DFT results

C_O point defect close to the interface of amorphous SiO$_{2}$ on amorphous InGaZnO$_{4}$, distance from interface 1 into the amorphous InGaZnO$_{4}$: 1.7 Å
functional: DFT (r2SCAN)
remark: one site in one model; one charge is only metastable; the glass itself may hold the carrier; includes a wider rearrangement of the stack; an unsure charge correction; its depth differs with its charge; the same calculation in HSE06 missed its lab check
(+6/+4) charge transition level above the VBM of amorphous InGaZnO$_{4}$: 1.65 eV

substitutional magnesium (Mg_Ga) with additional hydrogen near the a-HfO$_{2}$/a-InGaZnO$_{4}$ heterointerface, distance from interface 1 into the amorphous InGaZnO$_{4}$: 3.1 Å
functional: HISS
remark: one site in one model; a metastable level in HSE06; the glass itself may hold the carrier; the same calculation in HSE06 missed its lab check
(+1/0) charge transition level above the VBM of amorphous InGaZnO$_{4}$: 0.55 eV

oxygen interstitial close to the amorphous Al$_{2}$O$_{3}$/amorphous InGaZnO$_{4}$ interface, 6.0 Å into a-InGaZnO$_{4}$ from interface 2, q = +2: 2 O neighbours, q = -2: 1 Ga + 3 In + 1 Zn neighbours
functional: HISS
remark: one site in one model; a metastable level in HSE06; the defect moves or rebonds away from this site; not converged with the cell's size; the same calculation in HSE06 missed its lab check
(+1/0) charge transition level above the VBM of amorphous InGaZnO$_{4}$: 1.46 eV